First-principles data

According to r2SCAN on r2SCAN+rVV10 geometries, an F atom (bonded to H, and to Zr of the surface; donating an H bond to O) of intact adsorbed HF on clean monoclinic ZrO₂(1̄11) surface (coverage 0.75 per nm²) (remark: at best metastable, as a reacted form is lower) has a Q_Bader of F (ground state) of -0.81 e, a Bader charge of F with the core hole (hole charge included) of -0.02 e and an adsorbate Bader electron gain in the core-hole state (overstates charge transfer) of 0.21.
At the r2SCAN on r2SCAN+rVV10 geometries level, a surface F atom (bonded to Zr of the adsorbate; accepting 3 H bonds from N; 0.4 Å above the adsorbate-free surface's top heavy atom) beside reacted Zr(NMe2)4 (split into C6H18FN3Zr (with F from the slab, with no bond to the surface) and C2H6N (on Si)) on (0001) face of beta-Si₃N₄ with surface densities of 6.0 nm⁻² F and 6.0 nm⁻² NH (coverage 0.67 per nm²) (remark: other products may be lower) shows a Q_Bader of F (ground state) of -0.76 e and a Bader charge of F with the core hole (hole charge included) of -0.01 e.
According to r²SCAN, the Sc_Ga-Fᵢ associate in wurtzite GaN (charge -1, atom: F with 1 Sc at 1.97 Å, 2 Ga at 2.01 Å and 6 N at 2.32 to 2.47 Å, part of the defect) has a QTAIM atomic charge of F in the ground state of -0.83 e.
At the r²SCAN level, F on O's site next to a vacancy of Si in HfSiO4 (I41/amd) (charge -3, atom: F with 2 Hf at 2.02 to 2.21 Å and 2 O at 2.38 to 2.58 Å, part of the defect) shows a QTAIM atomic charge of F in the ground state of -0.73 e.